{"formula": "dissociative attachment process e + HOBr → H⁻ + BrO in the gas phase", "xc": "B2GP-PLYP-D3(BJ)//ωB97X-D3(BJ)", "remark": "not checked against measurements", "thermochemical threshold energy at 0 K [eV]": 3.58}
{"formula": "unsupported (011) nanosheet comprising 8 cationic layers of orthorhombic Pca21-Hf0.5Zr0.5O2", "case": "polarization along the c axis, alternating Hf/Zr layers, per 37 Å² surface cell: 2 adsorbed H2O per side, 1 H⁺ moved from the positive to the negative side", "xc": "one-shot HSE06 on r2SCAN+rVV10 orbitals and geometries", "remark": "not checked against measurements; rough, as the bare film leaves this phase", "energy change from the bare film (per cell, taking up H2O, negative if favorable) [eV]": -4.553}
{"formula": "(10-14) MgCl2", "case": "reaction Mg(CO)* + CO(g) → Mg(CO)2* at a top Mg atom (originally bonded to 5 Cl), lateral cell area of 1.56 nm²", "xc": "RPBE//r2SCAN+rVV10", "remark": "not checked against measurements; a state may be metastable", "reaction energy of the ligand's uptake [eV]": 0.70}
{"formula": "monoclinic Hf0.5Zr0.5O2 (P21/c) alloyed with Ti at 6.25% of the metal sites", "case": "cell and ions relaxed to zero stress, single Hf15Zr15Ti2O64 SQS cell", "xc": "hybrid DFT (HSE06)", "remark": "not checked against measurements", "calculated band gap (counting any defect levels) [eV]": 4.72}
{"formula": "bare NiAl(110) surface", "case": "Cl atom (bonded to Mo, and to Al of the surface; one of 4 alike) of intact adsorbed MoCl5, coverage 1.08 × 10¹⁴ cm⁻²", "xc": "PBEsol ΔSCF on r2SCAN+rVV10 geometries", "remark": "not checked against measurements; may be in another magnetic state", "core-level Cl 2p3/2 binding-energy shift (relative to Cl bonded to H in gaseous HCl, after adding the adsorbate-free surface's work function) [eV]": -4.34}
{"formula": "Si-H oxidation in Si(GeH3)(SiH3)(OH)-H (SiGe model cluster) by CH3COOOH(aq)", "case": "extra explicit H2O: 3, etchant: 1 mol/L, reaction type: multistep oxidation", "xc": "ωB97M-V/C-PCM//B3LYP-D4", "remark": "this method missed its lab check", "Gibbs energy barrier at 25 °C (largest rise from the reactants or any minimum reached first) [kJ/mol]": 111.7, "log10 of the Eyring rate per bond in s⁻¹ (25 °C, 1 mol/L of etchant)": -6.8}
{"formula": "wurtzite cadmium(II) selenide", "case": "arsenic-on-cadmium substitution (As_{Cd})", "xc": "hybrid DFT (HSE06)", "remark": "a charge may not be stable; a further charge may be stable", "highest stable charge [e]": 2}
{"formula": "free-standing slab model of the anatase (I41/amd) TiO2 (100) surface containing 8 cation layers", "case": "cell: 2×1, cell area: 72 Å², H2O uptake: 4 per face per cell", "xc": "r2SCAN+rVV10", "remark": "not checked against measurements", "mean bond length of OH bound to 2 cations (at the surface) [Å]": 2.04, "mean Bader charge of OH bound to 2 cations (at the surface) [e]": -0.62, "mean bond length of H2O bound to 1 cation (at the surface) [Å]": 2.17, "mean Bader charge of H2O bound to 1 cation (at the surface) [e]": 0.02}